Al(CH3)2Cl* + IrCl(CO)3* → Al(CH3)2Cl2* + Ir(CO)3* step on the (110) surface of IrAl with mixed Al/Ir termination by harmonic transition-state theory on RPBE//rev-vdW-DF2 (remark: only an estimate, as no saddle converged; further bonds break past the saddle) => log10 of the forward rate constant in s⁻¹ (200 °C, per site at unit coverages) -3.1, log10 of the forward rate constant in s⁻¹ (300 °C, per site at unit coverages) -0.4, log10 of the forward rate constant in s⁻¹ (400 °C, per site at unit coverages) 1.5, log10 of the backward rate constant in s⁻¹ (300 °C, per site at unit coverages) -1.4
Ru(10-11)-mediated conversion of Ru(acac)(CO)2* to Ru(CO)2* and acac*, acac: acetylacetonate by harmonic transition-state theory on optB88-vdW//rev-vdW-DF2 (remark: the same calculation in rev-vdW-DF2 missed its lab check on barriers) => log10 of the forward rate constant in s⁻¹ (200 °C) -0.5, log10 of the forward rate constant in s⁻¹ (300 °C) 1.7, log10 of the forward rate constant in s⁻¹ (400 °C) 3.3, log10 of the backward rate constant in s⁻¹ (300 °C, per site at unit coverages) 0.4
reaction Al(dmap)* → Al* + dmap* on Cu(111), dmap: 1-dimethylamino-2-propoxide by harmonic transition-state theory on RPBE//rev-vdW-DF2 (remark: the saddle has no imaginary mode on a rigid slab; DFT didn't follow the whole path) => log10 of the forward rate constant in s⁻¹ (200 °C) -18.7, log10 of the forward rate constant in s⁻¹ (300 °C) -13.3, log10 of the forward rate constant in s⁻¹ (400 °C) -9.5, log10 of the backward rate constant in s⁻¹ (300 °C, per site at unit coverages) 10.0
reaction Co(iPr-dad)2* → Co(iPr-dad)* + iPr-dad* on Al/Co-terminated CoAl(110), iPr-dad: 1,4-diisopropyl-1,4-diazabutadiene by harmonic transition-state theory on optB88-vdW//rev-vdW-DF2 (remark: the same calculation in rev-vdW-DF2 missed its lab check on barriers; DFT didn't follow the whole path) => log10 of the forward rate constant in s⁻¹ (200 °C) 8.6, log10 of the forward rate constant in s⁻¹ (300 °C) 9.6, log10 of the forward rate constant in s⁻¹ (400 °C) 10.4, log10 of the backward rate constant in s⁻¹ (300 °C, per site at unit coverages) -10.8, log10 of the reaction probability per collision from the gas (300 °C) 0.0
splitting of chemisorbed Al(CH3)I2 into adsorbed Al(CH3)I and an iodine adatom on Al-terminated θ-CuAl2(001) by harmonic transition-state theory on RPBE//rev-vdW-DF2 => log10 of the forward rate constant in s⁻¹ (200 °C) 10.5, log10 of the forward rate constant in s⁻¹ (300 °C) 10.9, log10 of the forward rate constant in s⁻¹ (400 °C) 11.2, log10 of the backward rate constant in s⁻¹ (300 °C, per site at unit coverages) 11.2, log10 of the reaction probability per collision from the gas (300 °C) 0.0
cyclo[C(CHCH)CHCHCHCH]* → cyclo[C(CHCH)CCHCHCH]* + H* on Rh(211) by harmonic transition-state theory on RPBE//rev-vdW-DF2 => log10 of the forward rate constant in s⁻¹ (200 °C) 4.8, log10 of the forward rate constant in s⁻¹ (300 °C) 6.3, log10 of the forward rate constant in s⁻¹ (400 °C) 7.4, log10 of the backward rate constant in s⁻¹ (300 °C, per site at unit coverages) 7.3
H-transfer step from adsorbed CH2CNHCH to the Co(0001) surface, CH2CNHCH* → CH2CNHC* + H* by harmonic transition-state theory on rev-vdW-DF2 (remark: this method missed its lab check on barriers) => log10 of the forward rate constant in s⁻¹ (200 °C) 8.0, log10 of the forward rate constant in s⁻¹ (300 °C) 8.9, log10 of the forward rate constant in s⁻¹ (400 °C) 9.5, log10 of the backward rate constant in s⁻¹ (300 °C, per site at unit coverages) 8.1
dissociation of adsorbed SiHCH3 into SiCH3* and H* on Si-terminated t-MoSi2(112) (tetragonal) by harmonic transition-state theory on optB88-vdW//rev-vdW-DF2 (remark: the same calculation in rev-vdW-DF2 missed its lab check on barriers) => log10 of the forward rate constant in s⁻¹ (200 °C) 6.3, log10 of the forward rate constant in s⁻¹ (300 °C) 7.4, log10 of the forward rate constant in s⁻¹ (400 °C) 8.3
surface decomposition of NH2* to NH* + H* on the Si termination of Mo3Si(110) by harmonic transition-state theory on optB88-vdW//rev-vdW-DF2 (remark: the same calculation in rev-vdW-DF2 missed its lab check on barriers) => log10 of the forward rate constant in s⁻¹ (200 °C) -0.8, log10 of the forward rate constant in s⁻¹ (300 °C) 1.6, log10 of the forward rate constant in s⁻¹ (400 °C) 3.3, log10 of the backward rate constant in s⁻¹ (300 °C, per site at unit coverages) 4.5
the reaction MoO2Cl2* + H* → MoO2Cl* + HCl* on Si-terminated Mo5Si3(110) by harmonic transition-state theory on RPBE//rev-vdW-DF2 => log10 of the forward rate constant in s⁻¹ (200 °C, per site at unit coverages) 2.3, log10 of the forward rate constant in s⁻¹ (300 °C, per site at unit coverages) 4.6, log10 of the forward rate constant in s⁻¹ (400 °C, per site at unit coverages) 6.2, log10 of the backward rate constant in s⁻¹ (300 °C, per site at unit coverages) 8.8
Rh(CH2CCH2)(CO)2(ads) → Rh(CO)2(ads) + CH2CCH2(ads) on RhSi(011) with Si termination, MnP structure type, axes b < a < c by harmonic transition-state theory on r2SCAN+rVV10//rev-vdW-DF2 (remark: the same calculation in rev-vdW-DF2 missed its lab check on barriers) => log10 of the forward rate constant in s⁻¹ (200 °C) 3.0, log10 of the forward rate constant in s⁻¹ (300 °C) 4.8, log10 of the forward rate constant in s⁻¹ (400 °C) 6.2, log10 of the backward rate constant in s⁻¹ (300 °C, per site at unit coverages) 5.0
dissociation of TaCl2* into TaCl* and Cl* on N-terminated ε-TaN(10-11) by harmonic transition-state theory on rev-vdW-DF2 (remark: this method missed its lab check on barriers) => log10 of the forward rate constant in s⁻¹ (200 °C) 10.4, log10 of the forward rate constant in s⁻¹ (300 °C) 10.8, log10 of the forward rate constant in s⁻¹ (400 °C) 11.1, log10 of the backward rate constant in s⁻¹ (300 °C, per site at unit coverages) 8.1
Mo(HCl)NCl* dissociation to MoNCl* + HCl* on β-Mo2N(001) (Mo/N termination) by harmonic transition-state theory on rev-vdW-DF2 (remark: this method missed its lab check on barriers) => log10 of the forward rate constant in s⁻¹ (200 °C) 8.6, log10 of the forward rate constant in s⁻¹ (300 °C) 9.2, log10 of the forward rate constant in s⁻¹ (400 °C) 9.7, log10 of the backward rate constant in s⁻¹ (300 °C, per site at unit coverages) 7.5
BH3* → BH2* + H* on Mo(110) already carrying 1.7 × 10¹⁴ (CH3)3CN/cm², 1.75 nm² cell by harmonic transition-state theory on rev-vdW-DF2 (remark: this method missed its lab check on clean surfaces' barriers) => log10 of the forward rate constant in s⁻¹ (200 °C) 10.8, log10 of the forward rate constant in s⁻¹ (300 °C) 11.3, log10 of the forward rate constant in s⁻¹ (400 °C) 11.7, log10 of the backward rate constant in s⁻¹ (300 °C, per site at unit coverages) 7.6
RuF2* → RuF* + F* on Ru/Si-terminated RuSi(110) with the CsCl structure by harmonic transition-state theory on rev-vdW-DF2 (remark: this method missed its lab check on barriers) => log10 of the forward rate constant in s⁻¹ (200 °C) 9.6, log10 of the forward rate constant in s⁻¹ (300 °C) 10.3, log10 of the forward rate constant in s⁻¹ (400 °C) 10.7, log10 of the backward rate constant in s⁻¹ (300 °C, per site at unit coverages) 2.7
the reaction ScBr3* + AlCl2* → AlBrCl2* + ScBr2* on Al/Sc-terminated Al3Sc(111) by harmonic transition-state theory on optB88-vdW//rev-vdW-DF2 (remark: the same calculation in rev-vdW-DF2 missed its lab check on barriers; the barrier may be too low, as DFT didn't follow the whole path) => log10 of the forward rate constant in s⁻¹ (200 °C, per site at unit coverages) 3.7, log10 of the forward rate constant in s⁻¹ (300 °C, per site at unit coverages) 5.4, log10 of the forward rate constant in s⁻¹ (400 °C, per site at unit coverages) 6.7, log10 of the backward rate constant in s⁻¹ (300 °C, per site at unit coverages) 13.1
the reaction star-C4* → CCC* + C* on Al/Rh-terminated RhAl(110), star-C4: three bare carbon atoms around a fourth by harmonic transition-state theory on rev-vdW-DF2 (remark: this method missed its lab check on barriers) => log10 of the forward rate constant in s⁻¹ (200 °C) 4.4, log10 of the forward rate constant in s⁻¹ (300 °C) 6.0, log10 of the forward rate constant in s⁻¹ (400 °C) 7.1, log10 of the backward rate constant in s⁻¹ (300 °C, per site at unit coverages) 0.7
reaction Ta((CH3)3CN)(N(CH3)2)3* → Ta((CH3)3CN)(CH3NCH2)(N(CH3)2)2* + H* on Si-terminated TaSi2(10-12) by harmonic transition-state theory on RPBE//rev-vdW-DF2 (remark: the reactant is unbound in this method, so this means little) => log10 of the forward rate constant in s⁻¹ (200 °C) -3.4, log10 of the forward rate constant in s⁻¹ (300 °C) -0.6, log10 of the forward rate constant in s⁻¹ (400 °C) 1.4
H-transfer step from adsorbed CHNC(CH3)NC to the Ni(111) surface, CHNC(CH3)NC* → CNC(CH3)NC* + H* by harmonic transition-state theory on r2SCAN+rVV10//rev-vdW-DF2 (remark: the same calculation in rev-vdW-DF2 missed its lab check on barriers) => log10 of the forward rate constant in s⁻¹ (200 °C) 13.0, log10 of the forward rate constant in s⁻¹ (300 °C) 13.1, log10 of the forward rate constant in s⁻¹ (400 °C) 13.1, log10 of the backward rate constant in s⁻¹ (300 °C, per site at unit coverages) 5.6
ring-opening step cyclo[CCCHCHCH]* → CCHCHCHC* on the Al-terminated Al3Ta(110) surface by harmonic transition-state theory on r2SCAN+rVV10//rev-vdW-DF2 (remark: the same calculation in rev-vdW-DF2 missed its lab check on barriers) => log10 of the forward rate constant in s⁻¹ (200 °C) 4.7, log10 of the forward rate constant in s⁻¹ (300 °C) 6.2, log10 of the forward rate constant in s⁻¹ (400 °C) 7.2, log10 of the backward rate constant in s⁻¹ (300 °C) 9.3
cyclo[CCH(O)CHCHCHCH]* → CHCHCHCHCCHO* on Ir(211) by harmonic transition-state theory on RPBE//rev-vdW-DF2 => log10 of the forward rate constant in s⁻¹ (200 °C) 12.3, log10 of the forward rate constant in s⁻¹ (300 °C) 12.6, log10 of the forward rate constant in s⁻¹ (400 °C) 12.8, log10 of the backward rate constant in s⁻¹ (300 °C) -0.2
cyclo[C(CH2CH3)(SiI2)CHCHCHCH]* decomposition to adsorbed ethylcyclopentadienyl and SiI2* over Si-terminated NiSi2(111) by harmonic transition-state theory on optB88-vdW//rev-vdW-DF2 (remark: the same calculation in rev-vdW-DF2 missed its lab check on barriers; a reactant or product has no intact minimum) => log10 of the forward rate constant in s⁻¹ (200 °C) 5.9, log10 of the forward rate constant in s⁻¹ (300 °C) 7.4, log10 of the forward rate constant in s⁻¹ (400 °C) 8.5
reaction Ni(iPr-dad)* → Ni* + iPr-dad* on Al/Ni-terminated NiAl(110), iPr-dad: 1,4-diisopropyl-1,4-diazabutadiene by harmonic transition-state theory on r2SCAN+rVV10//rev-vdW-DF2 (remark: the same calculation in rev-vdW-DF2 missed its lab check on barriers; only an estimate, as no saddle converged) => log10 of the forward rate constant in s⁻¹ (200 °C) 7.9, log10 of the forward rate constant in s⁻¹ (300 °C) 8.5, log10 of the forward rate constant in s⁻¹ (400 °C) 8.9, log10 of the backward rate constant in s⁻¹ (300 °C, per site at unit coverages) 11.6
dissociation of adsorbed WO2F2 into WO2F* and F* on Si-terminated t-WSi2(112) (tetragonal) by harmonic transition-state theory on r2SCAN+rVV10//rev-vdW-DF2 (remark: the same calculation in rev-vdW-DF2 missed its lab check on barriers; the barrier may be too low, as DFT didn't follow the whole path) => log10 of the forward rate constant in s⁻¹ (200 °C) 8.0, log10 of the forward rate constant in s⁻¹ (300 °C) 8.7, log10 of the forward rate constant in s⁻¹ (400 °C) 9.3, log10 of the backward rate constant in s⁻¹ (300 °C, per site at unit coverages) -0.2, log10 of the reaction probability per collision from the gas (300 °C) 0.0
CH3CH2CH2* -> CH3CHCH2* + H* on δ-Ni2Si(100) with Ni termination, in the b < a < c setting by harmonic transition-state theory on rev-vdW-DF2 (remark: this method missed its lab check on barriers) => log10 of the forward rate constant in s⁻¹ (200 °C) 12.6, log10 of the forward rate constant in s⁻¹ (300 °C) 12.7, log10 of the forward rate constant in s⁻¹ (400 °C) 12.8, log10 of the backward rate constant in s⁻¹ (300 °C, per site at unit coverages) 9.0
the reaction SiH3OCH(CH3)2* → SiH2OCH(CH3)2* + H* on Si-terminated C54-TiSi2(111) by harmonic transition-state theory on RPBE//rev-vdW-DF2 (remark: the reactant is unbound in this method, so this means little) => log10 of the forward rate constant in s⁻¹ (200 °C) 11.2, log10 of the forward rate constant in s⁻¹ (300 °C) 11.4, log10 of the forward rate constant in s⁻¹ (400 °C) 11.6
scission of surface-bound N2 to 2 surface-bound N atoms on the Ni/Si termination of NiSi(111) by harmonic transition-state theory on rev-vdW-DF2 (remark: this method missed its lab check on barriers) => log10 of the forward rate constant in s⁻¹ (200 °C) 2.1, log10 of the forward rate constant in s⁻¹ (300 °C) 4.1, log10 of the forward rate constant in s⁻¹ (400 °C) 5.5, log10 of the backward rate constant in s⁻¹ (300 °C, per site at unit coverages) -6.0, log10 of the reaction probability per collision from the gas (300 °C) -10.7
CH2C(C)C(CH2)CH2* dissociation to CH2CCH2* + CH2CC* on RuAl(100)-Al by harmonic transition-state theory on optB88-vdW//rev-vdW-DF2 (remark: the same calculation in rev-vdW-DF2 missed its lab check on barriers) => log10 of the forward rate constant in s⁻¹ (200 °C) 0.8, log10 of the forward rate constant in s⁻¹ (300 °C) 3.0, log10 of the forward rate constant in s⁻¹ (400 °C) 4.6, log10 of the backward rate constant in s⁻¹ (300 °C, per site at unit coverages) 4.7